Computed values

compound; space group; method; bulk modulus B_0 [GPa]
MgCd4S3Se2; Cm; SevenNet-0 (machine-learned potential); 64